DFT results

Compound, System, Method, Remark, Result
the reaction SiH2Cl* → SiH2* + Cl* on Mo(110), -, RPBE//rev-vdW-DF2, the saddle is mainly another motion than the bond's breaking, transition-state energy relative to the adsorbed reactant 0.49 eV
reaction Ti(CH2)* → Ti* + CH2* on Al-terminated γ-TiAl(110), -, r2SCAN+rVV10//rev-vdW-DF2, "the same calculation in rev-vdW-DF2 missed its lab check; the saddle has no imaginary mode on a rigid slab; the energy of spin polarization is rev-vdW-DF2's; the barrier may be too low, as DFT didn't follow the whole path; the slab's lower magnetic state isn't used", transition-state energy relative to the adsorbed reactant 1.04 eV
the reaction Si(CH3)(OCH(CH2N(CH3)2)(CH3))* → dmap* + SiCH3* on Ni(111), dmap: 1-dimethylamino-2-propoxide, r2SCAN+rVV10//rev-vdW-DF2, the same calculation in rev-vdW-DF2 missed its lab check, transition-state energy relative to the adsorbed reactant 0.74 eV
"H abstraction from SiHN(C(CH3)(NCH3))(CH3)* by the Si-terminated RhSi(011) surface (MnP-type, b < a < c) to give SiN(C(CH3)(NCH3))(CH3)* and H*", -, RPBE//rev-vdW-DF2, -, transition-state energy relative to the adsorbed reactant 0.21 eV
hfac ligand transfer from SiH2OC(CF3)(CHC(CF3)(O))* to the Ru(0001) surface to give SiH2*, hfac: hexafluoroacetylacetonate, rev-vdW-DF2, this method missed its lab check, transition-state energy relative to the adsorbed reactant 0.38 eV
CH2* → CH* + H* on Ni/Si-terminated NiSi(111), -, RPBE//rev-vdW-DF2, -, transition-state energy relative to the adsorbed reactant 1.31 eV
dissociation of adsorbed cyclo[CCHCH(O)CHCH] into cyclo[CCCH(O)CHCH]* and H* on Ir(211), -, RPBE//rev-vdW-DF2, -, transition-state energy relative to the adsorbed reactant 1.01 eV
the reaction Ni(CH3CH(CH2)CH3)(tmeda)Cl* → Ni(CH3C(CH2)CH3)(tmeda)Cl* + H* on Al/Ni-terminated NiAl(110), tmeda: tetramethylethylenediamine, rev-vdW-DF2, this method missed its lab check, transition-state energy relative to the adsorbed reactant 1.29 eV
fragmentation of adsorbed CH3NH2 into CH3 and NH2 adspecies on Al-terminated Al3Ta(110), -, optB88-vdW//rev-vdW-DF2, the same calculation in rev-vdW-DF2 missed its lab check, transition-state energy relative to the adsorbed reactant 1.79 eV; saddle-point energy with respect to the gaseous reactant 0.69 eV
Mo(NH2)Br2* → MoBr2* + NH2* on the Mo/N-terminated β-Mo2N(001) surface, -, optB88-vdW//rev-vdW-DF2, the same calculation in rev-vdW-DF2 missed its lab check, transition-state energy relative to the adsorbed reactant 0.57 eV
dissociation of adsorbed CH2C into adsorbed CHC and H on Si/Ti-terminated C54 TiSi2(131) (a < b < c setting), -, r2SCAN+rVV10//rev-vdW-DF2, the same calculation in rev-vdW-DF2 missed its lab check, transition-state energy relative to the adsorbed reactant 1.12 eV
cyclo[C(CH2CH3)(O)CCCHCH]* → CH3CH2C(C)(O)CHCHC* on Rh(211), -, r2SCAN+rVV10//rev-vdW-DF2, the same calculation in rev-vdW-DF2 missed its lab check; the slab's lower magnetic state isn't used, transition-state energy relative to the adsorbed reactant 0.49 eV